Ba2CaO2I2 (I4/mmm) | r²SCAN+rVV10 | electron effective mass m_n* (density of states) 0.93 m_e | effective conduction band density of states (300 K) 2.2e+19 per cm³ | energy distance from the lowest conduction band to the next 0.00 eV | m_h* 1.6 m_e | hole density-of-states effective mass 3.1 m_e | valence-band effective DOS at 300 K 1.4e+20 per cm³
Fr2Li2P2Se6 (C2/m) | r²SCAN+rVV10 | V/N 30.5 Å3/atom